Simulation summary

reaction SiH3N(CH3)2* → N(CH3)2* + SiH3* on Si-terminated PtSi(011) (axes b < a < c) precovered with 3.8 PF3 per nm², supercell area of 1.58 nm² | harmonic transition-state theory on optB88-vdW//rev-vdW-DF2 (remark: the same calculation in rev-vdW-DF2 missed its lab check on clean surfaces' barriers; the barrier may be far too high, as the path may not begin at the reactant's lowest pose; counts from the reactant's rearranged layer; the top may be too high, as its layer is in a higher form than the reactant's; any barrier to entering the layer is left out; may be too fast, as any rise to the separated fragments isn't counted) | log10 of the unblocked reaction probability per gas-surface encounter at 300 °C (no blocking by the layer) -4.2
In-Zn-O in the amorphous phase (In:Zn at. ratio 2:1), O atom (bonded to 4 In and 1 Zn; 3.71 Å from the defect) at interstitial H (charge -1; as a hydroxyl; nearest metals In at 2.6 Å, In at 2.8 Å, In at 2.8 Å, In at 2.8 Å and In at 3.2 Å) | LAK on r2SCAN geometries (remark: such values missed their lab check; a learned potential made the glass; it may ionize in a larger cell; metals trap two of the electrons, and in HSE06 such forms are almost never as stable as charge +1; includes a lasting rearrangement of the glass) | C_Q(¹⁷O) 1.60 MHz
GaN [P6$_3$mc, no. 186], N PKA, hexagonal wurtzite lattice, struck atom bound to 4 gallium atoms, cell of 192 atoms at 0 K, knocked towards one of them at roughly 3° to the bond line, 3° from heading straight for a bonded atom and 71° from the hexagonal axis, initial line of flight missing the gallium atom 1.9 Å ahead by 0.1 Å, a single recoil of 29.7 eV | r2SCAN molecular dynamics | displacement of the primary knock-on atom from its lattice site at 25.94 fs 1.63 angstrom | displacement of the primary knock-on atom from its lattice site at 39 fs 2.57 angstrom | displacement of the primary knock-on atom from its lattice site at 58.17 fs 3.32 angstrom | displacement of the primary knock-on atom from its lattice site at 88.88 fs 4.27 angstrom | displacement of the primary knock-on atom from its lattice site at 132.32 fs 4.23 angstrom | displacement of the primary knock-on atom from its lattice site at 195.67 fs 4.48 angstrom
one Cd atom on a substrate-free 1T-HfSe$_2$ single layer with an isolated Se vacancy in the upper atomic plane of Se, binding site reached from above the sheet | r2SCAN+rVV10 (remark: this method missed its lab check) | out-of-plane position relative to the sheet centre plane 1.83 angstrom
LiTaO$_3$ [R3c, no. 161], (01$\bar{1}$2) cleavage with H occupying interstitial sites on the fracture plane, LiNbO$_3$-type, H areal density 7.12 nm⁻² = 2 per primitive cell of the cleavage plane, neutral cell, 1.03 Å interlayer cut, one side Li-terminated and the other O-terminated | r2SCAN (remark: not checked against measurements; may depend on the slab's thickness) | change in relaxed work of separation per H atom (bulk-to-surface segregation energy, negative if embrittling) -1.19 eV | relative change in relaxed cleavage energy compared with the pristine crystal -61.9 % | relaxed cleavage energy (sum over both faces) 0.833 J/m^2
gas-phase dissociative ionization e⁻ + Ir(iPr-amd)(C2H4) → Ir(iPr-amd) + C2H4⁺ + 2 e⁻, iPr-amd: N,N'-diisopropylacetamidinato | ωB97M-V//ωB97X-D3(BJ) (remark: not checked against measurements) | 0 K thermochemical limit for the reaction 12.77 eV
In-Zn-O in the amorphous phase (In:Zn at. ratio 1:5), Zn atom (bonded to 4 O at 1.90 to 1.97 Å), quenched sample no. 6, free of defects | r2SCAN (remark: such values missed their lab check; a learned potential made the glass) | ⁶⁷Zn quadrupolar coupling constant C_Q 20.9 MHz | quadrupolar asymmetry 0.22
silicon-rich hydrogenated amorphous silicon nitride (SiN:H) with 13% H (modelled as Si52N56H16), reaction Si-Si + NH3 → Si-NH2 + H-Si of one molecule with one Si-Si bond, at one 2.36 Å bond picked as typical, with the attacked Si bonded to 1 H, 2 N and 1 Si, and the leaving Si to 3 N and 1 Si at angles of 104°, 107° and 116° to the bond | r2SCAN+rVV10 (remark: this method missed its lab check on reaction energies; the glass is a bond-switching model) | ΔE$_{rxn}$ (vs. free molecule + empty glass, negative = favourable) 0.50 eV
decomposition of surface-bound CHCCHCCHO to surface-bound CHCCHCCO and hydrogen adatom on Rh(100) | harmonic transition-state theory on RPBE//rev-vdW-DF2 | log10 of the forward rate coefficient in s⁻¹ at 200 °C 8.7 | log10 of the forward rate coefficient in s⁻¹ at 300 °C 9.7 | log10 of the forward rate coefficient in s⁻¹ at 400 °C 10.3 | 300 °C reverse rate constant per site at unit coverages, log10(k/s⁻¹) 5.6
thermal ALD of Cu on Cu(111) from [Cu(iPr-amd)]2, then O2, then H2, doses: 10 Pa for 2 s then 100 Pa for 10 s then 100 Pa for 10 s, with 5 s purges, iPr-amd: N,N'-diisopropylacetamidinate | a mean-field microkinetic model on optB88-vdW//rev-vdW-DF2 (worse than guessing on published processes) (remark: this model missed its lab check; the precursor already loosens a ligand as it lands; the model has no sink for the precursor's carbon, so any that stays limits growth; saturation is unsure, as dense layers rebuild the surface; unlimited, CVD-like growth from an endless supply of gas) | net per-cycle Cu growth at 300 °C 8400 atoms/nm²
ZrSiO$_4$ [I4$_1$/amd, no. 141], ruthenium substituting for zirconium | HSE06 (remark: the carriers may be the host's own; a charge may not be stable) | lowest value of q among the stable charge states -4 e
a-GeSe$_2$, reaction Ge-Se + H2S → Ge-SH + H-Se of one molecule with one Ge-Se bond, site selected as typical, Ge–Se distance 2.36 Å, first shell of 4 Se for the attacked Ge and 2 Ge for the leaving Se, Ge–Se–Ge = 102° | rev-vdW-DF2 on r2SCAN+rVV10 geometries (remark: barely checked against measurements; a learned potential made the glass; probably about 0.2 eV too low, to judge by coupled cluster on molecules) | transition-state energy relative to the gas-phase molecule and pristine glass 0.91 eV | activation barrier ΔE‡ referenced to the molecule's most stable precursor state at the bond 0.56 eV
amorphous 2:1:1 indium-gallium-zinc oxide, O atom (bonded to 3 In and 1 Ga at 1.92 to 2.39 Å), quenched sample no. 8, free of defects | r2SCAN (remark: such values missed their lab check; a learned potential made the glass) | C_Q(¹⁷O) 2.65 MHz | quadrupolar asymmetry 0.52
an intermediate of the gas-phase ligand exchange Ti(CH3)Cl3 + AlH(CH3)2 → TiHCl3 + Al(CH3)3, singlet, with both the old and the new bonds | PW6B95-D3(BJ)//ωB97X-D3(BJ) (remark: not checked against measurements) | H − H(separated reactants) at 298 K -54.2 kJ/mol
amorphous In-Ga oxide (In:Ga = 1:5), Ga atom (bonded to 6 O; 2.53 Å from the defect) at interstitial H (charge +1; as a hydroxyl; nearest metals Ga at 2.3 Å, In at 2.4 Å, Ga at 2.5 Å, In at 2.7 Å and Ga at 2.8 Å) | HSE06 on r2SCAN geometries (remark: such values missed their lab check; a learned potential made the glass) | ⁷¹Ga quadrupole coupling constant (C_Q) 13.8 MHz
amorphous In-Ga-Zn oxide (In:Ga:Zn = 2:3:1), O atom (bonded to 1 In and 2 Ga; 3.28 Å from the defect) at interstitial H (charge +1; as a hydroxyl; nearest metals Zn at 2.5 Å, Ga at 2.6 Å, In at 2.6 Å, In at 2.7 Å and In at 2.7 Å) | LAK on r2SCAN geometries (remark: such values missed their lab check; a learned potential made the glass; the sign means little, as η is near 1) | C_Q(¹⁷O) -5.13 MHz
low-density non-crystalline InGaZnO$_4$ (mass density 5.24 g/cm³), O atom (bonded to 2 Ga and 1 Zn; 3.59 Å from the defect) at interstitial H (charge +1; as a hydroxyl; nearest metals Zn at 2.5 Å, In at 2.7 Å, Zn at 3.0 Å, Zn at 3.1 Å and Ga at 3.4 Å) | HSE06 on r2SCAN geometries (remark: such values missed their lab check; a learned potential made the glass; includes a lasting rearrangement of the glass) | C_Q(¹⁷O) 3.59 MHz
β-Si$_3$N$_4$(0001) slab with 6.0 NH$_2$ and 6.0 NH surface sites per nm², reaction N-H* + Zr(MeCp)2Me(OMe) → N-Zr(MeCp)2(OMe)* + CH4 (first ligand exchange), cell area 1.50 nm² | r2SCAN+rVV10 | q$_{Hirshfeld}$(reacting Zr) at the TS 0.96 e | q$_{Hirshfeld}$(reacting C) at the TS -0.25 e | vacuum-referenced highest occupied level of the reacted slab once any volatile product has desorbed -4.30 eV | lowest unoccupied orbital energy of the slab on the vacuum scale after the step, once any gaseous product has left -1.12 eV | change in slab dipole per cell along the outward normal from before to after the step, once any volatile product has left -0.05 e Å
Si–Si oxidation reaction between the HO$_2$⁻ anion and the SiH(SiH$_3$)$_2$–SiH$_3$ molecular cluster model of silicon in water, multistep oxidation in 1 M etchant with 4 extra explicit solvent waters | ωB97M-V/SMD//B3LYP-D4 (remark: this method missed its lab check) | electronic part (gas phase) of the Gibbs activation barrier at 25 °C -79.1 kJ/mol | implicit solvation contribution to the free energy barrier at 25 °C 76.7 kJ/mol | zero-point energy contribution to the Gibbs free energy of activation at 25 °C 3.8 kJ/mol | thermal enthalpy contribution to the Gibbs free energy of activation at 25 °C 2.6 kJ/mol | entropic component of the activation free energy (−TΔS, 25 °C) 47.3 kJ/mol
N dangling bond (backed by two Si) with added H near the interface of SiO2 on Si3N4 (model 2), at a depth of 1.6 Å in amorphous Si$_3$N$_4$ from interface 2 | r2SCAN (remark: one site in one model; a lower structure may be missing; not checked against measurements) | energy released on binding a free H atom, with the defect in charge state 0 both before and after 4.83 eV | binding energy E$_b$ referenced to an isolated H atom, positive for a bound state, for the Fermi level at the valence band maximum of amorphous Si$_3$N$_4$ 4.83 eV | energy required to remove the H atom to a free atom, with the Fermi level at midgap of amorphous Si$_3$N$_4$ 3.57 eV | energy required to remove the H atom to a free atom, with the Fermi level at the CBM of amorphous Si$_3$N$_4$ 1.80 eV
amorphous 2:1:3 indium-gallium-zinc oxide, Zn atom (neighbours O at 1.94, 1.94, 1.98, 2.05 and 2.50 Å; nearest metal Ga at 2.78 Å), quenched sample no. 4, free of defects | HSE06 ΔSCF on r2SCAN geometries (remark: not checked against measurements; a learned potential made the glass) | ΔBE(Zn 2p) relative to the Zn mean in the defect-free film 0.04 eV
rutile TiO$_2$ with 1 Ti replaced by In and 1 interstitial lithium in a supercell of 16 formula units, most stable of the configurations tested, unstressed, P1 space group | PBEsol (remark: not checked against measurements; the rutile cell can't hold a distortion that may lower it) | lowest zone-center optical phonon frequency of the 49-atom cell without LO-TO splitting 54 cm-1 | maximum optical phonon frequency at Γ (49-atom cell, LO–TO splitting neglected) 801 cm-1
the reaction CHC* → C2* + H* on Ru(10-15) precovered with 8.9 O per nm², 1.35 nm² cell | optB88-vdW//rev-vdW-DF2 (remark: not checked against measurements; the layer rearranges into a higher form than its reference, and a lower one may exist; the search may have missed a lower arrangement of the layer) | surface reaction energy ΔE, each adsorbate in its own cell 0.79 eV
CoSi$_2$ [Fm$\bar{3}$m, no. 225], Co randomly substituted for Si, defect site fraction 12.1/100 overall, 18% on Si sites, FM initial guess, static ions, mean over x, y and z, σ = σ_↑ + σ_↓ | LDA + Kubo-Greenwood on PBEsol geometries (remark: spin mixing could raise it) | residual (zero-temperature) resistivity 177 micro-ohm cm | concentration-normalised residual resistivity of the defects 15 μΩ cm per % of sites